Computed values

With HSE06+D3(BJ), we obtain for a Ti atom occupying a Hf lattice site (Ti<sub>Hf</sub>) (site 2 of 3) in Hf<sub>3</sub>ZrTaS<sub>10</sub> (space group P3m1) (site fraction 1/9) a D(E) averaged from about 0.4 eV below to about 0.4 eV above E<sub>F</sub> of 0.200 states/eV per atom. Calculations on a neutral Ti vacancy (site 1 of 2) in ZrTi4Se10 (space group P-3m1) (45-atom cell) with rVV10 yield a D(E) averaged from about 0.4 eV below to about 0.4 eV above E<sub>F</sub> of 0.473 states/eV per atom. With r²SCAN+SOC, we obtain for the neutral Se vacancy (V<sub>Se</sub>) (site 2 of 2) in YScSe<sub>2</sub> (space group R3m) (28 atoms/cell) a D(E) averaged from about 0.4 eV below to about 0.4 eV above E<sub>F</sub> of 0.467 states/eV per atom. Calculations on the neutral Rh vacancy (V<sub>Rh</sub>) (11-fold site) in Rh<sub>3</sub>Ga<sub>4</sub> (space group R-3m) (28 atoms/cell) with DFT-PBEsol yield a D(E) averaged from about 0.4 eV below to about 0.4 eV above E<sub>F</sub> of 0.415 states/eV per atom.